compound & system & theory & remark & O-H(surf)···N hydrogen bond length (shortest, H···N) [Å] & largest change in carbon-nitrogen bond length on adsorption [Å] \\
\hline
imidazole adsorbed on amorphous SiO2 with 4.1 OH per nm² & 0.69 intact molecules per nm² & r²SCAN+rVV10 & one small patch, and a learned potential made the glass; the surface is metastable, as it has a lower form & 1.60 & -0.010 \\